r²SCAN gives shandite-type Co3InSnS2(0001) (In termination above S, from the bulk band edges) an E_vac − E_VBM of 4.94 eV. HSE06 predicts that ordered Mg0.8Zn0.2Se(01-120) (R3m) (Mg4ZnSe5 termination above Mg4ZnSe5, from the bulk band edges) has an E_vac − E_VBM of 6.59 eV. r2SCAN+rVV10 gives BiAsN(001) (Cm) (N termination above N, Bi and As, from the bulk band edges) an E_vac − E_VBM of 3.68 eV. HSE06 gives the (001) surface of Rb2Ni(H2P2O7)2·2H2O (P-1) (ending in O over HO, from the bulk band edges) an E_vac − E_VBM of 8.11 eV. r²SCAN gives the (110) surface of Ga4AsP3 (P-43m) (ending in Ga2P2 over Ga2AsP, from the bulk band edges) an E_vac − E_VBM of 5.39 eV. HSE06 predicts that the (001) surface of In2TeS2 (I41md) (ending in half a plane of In over 2 S, from the bulk band edges) has an E_vac − E_VBM of 6.50 eV. HSE06 gives Cs2LiVO4(041) (Cmc21) (Cs termination above O, CsLi, 2 O, Li and V, from the bulk band edges) an E_vac − E_VBM of 5.11 eV. HSE06 gives BiScWO6(0001) (P-31c) (a half layer of Bi termination above 3 O, from the bulk band edges) an E_vac − E_VBM of 5.44 eV. HSE06 gives BaAg2Te2(001) (Pnma) (BaTe termination above Ag, from the bulk band edges) an E_vac − E_VBM of 3.81 eV. HSE06 predicts that the (010) surface of MnTiSb2O8 (Cmmm) (ending in 2 O over MnTiSb2O4, from the bulk band edges) has an E_vac − E_VBM of 7.01 eV. r²SCAN predicts that the (01-12) surface of 51R-SiC (R3m) (ending in C (out of Si3C3) over SiC (out of Si5C5), Si2C2 (out of Si3C3), half a plane of Si2C2 and Si2C2, from the bulk band edges) has an E_vac − E_VBM of 5.99 eV. Experimentally, SiC (phase not stated) has an ionisation energy of 6.46 eV (p-type; sum of electron affinity and band gap). r²SCAN predicts that the (11-1) surface of LaCuS2 (P21/c) (ending in S over Cu, from the bulk band edges) has an E_vac − E_VBM of 4.96 eV. r2SCAN+U gives Cu2NiSiO5(11-1) (C2/m) (Cu termination above O, from the bulk band edges) an E_vac − E_VBM of 6.57 eV. HSE06 predicts that BaGe7P12(02-21) (R-3) (P termination above Ge, from the bulk band edges) has an E_vac − E_VBM of 5.34 eV. r2SCAN+rVV10 gives SeO2(010) (P212121) (Se termination above O, from the bulk band edges) an E_vac − E_VBM of 6.99 eV. r²SCAN predicts that Nb2P4O15(001) (P21) (O termination above O, O, O and Nb, from the bulk band edges) has an E_vac − E_VBM of 8.86 eV. r²SCAN predicts that wurtzite-stannite Cu2HgGeS4(110) (Pmn21) (HgS termination above CuS, from the bulk band edges) has an E_vac − E_VBM of 4.92 eV. r2SCAN+rVV10 predicts that Ba3SiO(010) (Pnma) (a half layer of Ba termination above O, from the bulk band edges) has an E_vac − E_VBM of 1.87 eV. r2SCAN+U gives the (211) surface of ErCu3Fe4O12 (Im-3) (ending in O over CuFe (out of ErCuFe2O2) and O, from the bulk band edges) (remark: 4f levels left out) an E_vac − E_VBM of 6.66 eV. r²SCAN gives tetragonal AgGaS2(101) (Ag termination above S, from the bulk band edges) an E_vac − E_VBM of 5.75 eV. r2SCAN+rVV10 predicts that C4H12CaO10(001) (P-1) (O termination above H, from the bulk band edges) has an E_vac − E_VBM of 7.01 eV. HSE06 gives the (20-1) surface of La2O(CN2)2 (C2/c) (ending in La over N, from the bulk band edges) an E_vac − E_VBM of 5.24 eV. HSE06 gives Fe4O5(001) (Cmcm) (O termination above Fe and O, from the bulk band edges) an E_vac − E_VBM of 5.69 eV. HSE06 gives K2TeOF4(001) (Cmcm) (2 F termination above K2TeO, from the bulk band edges) an E_vac − E_VBM of 7.97 eV.